Calculated properties

Crystal & Symmetry & Case & Functional & Remark & Largest single-site spin moment (m$_{max}$) [μ_B] \\
\hline
Fe$_{2}$MgO$_{6}$Ta & R3, #146 & - & r²SCAN & not the ground state & 3.986 \\
CuO$_{7}$S$_{2}$ & P-1, #2 & - & PBEsol & - & 0.659 \\
Cr1 I6 Li1 Rb2 & P-3m1, #164 & -2.25% biaxial strain in the (0001) plane & r²SCAN & - & 2.907 \\
CrSeBr & C2/m & on the lattice of CrTeBr & HSE06 & - & 3.268 \\